crystal & symmetry & case & method & remark & surface energy per unit area [J m-2] \\
\hline
(10$\bar{1}$0)-oriented Pt$_6$FeV$_2$ surface & P$\bar{6}$2m & 19.1 Å film & PBEsol & not the ground state; doubtful & 2.4 \\
(100)-oriented CuPt$_2$Co surface & I4/mmm & 5.7 Å film & EAM (force field) & - & 2.5 \\
YZnAsO & R-3m & (11-20) surface, 3.9 Å film & SevenNet-0 (machine-learned potential) & - & 0.6 \\
MgZn2Se2Te & Imm2 & (100) surface, 8.3 Å film & PET-OMat-S (machine-learned potential) & - & 0.3 \\
(11$\bar{2}$0)-oriented Ga$_2$ZnAu$_2$La surface & P$\bar{3}$m1 & 6.6 Å film & r²SCAN & - & 1.0 \\
(110)-oriented CuSc$_3$Mg$_2$ surface & P4/mmm & 6.9 Å film & HSE06 & doubtful: it includes the strain energy of another functional's geometry & 1.2 \\
(001)-oriented BiYO$_4$ surface & P2/c & 10.9 Å film & HISS & doubtful: it includes the strain energy of another functional's geometry & 1.1 \\
(110)-oriented ordered IrIn$_{0.2}$Al$_{0.8}$ surface & P4/mmm & 8.4 Å film & PET-MAD-S 1.6 (machine-learned potential) & - & 2.1 \\
Sc2ZnAl3 & P63/mmc & (10-10) surface, 13.8 Å film & MACE-MPA-0 (machine-learned potential) & - & 1.4 \\
(100)-oriented Zn$_2$BaAsSb surface & P4/nmm & 9.7 Å film & r²SCAN+SOC & doubtful: it includes the strain energy of another functional's geometry & 0.5 \\
YSc4 & I4/mmm & (110) surface, 9.3 Å film & r²SCAN & - & 1.1 \\
(010)-oriented PdV$_4$ surface & Fmmm & 8.5 Å film & SG4 & doubtful: it includes the strain energy of another functional's geometry & 2.5 \\